At the DFT-LDA level, FeAl5 (Pmma) shows a density of states within about 0.4 eV of the Fermi level of 0.369 states/eV per atom.
At the r2SCAN meta-GGA level, a neutral Co vacancy in MgCoF5 (C2/c) (28-atom cell, from the pure elements) (remark: not the ground state) shows a defect formation energy of 10.20 eV.
According to optB86b-vdW, In3Bi2SbS6 (Cm) (remark: doubtful: it includes the strain energy of another functional's geometry) has an energy of formation of -0.43 eV/atom.
At the PET-MAD-S 1.6 (machine-learned potential) level, a (101) slab of Ta2Nb2Ru (I4/mmm) (9.4 Å film) shows a surface energy of 2.82 J/m2.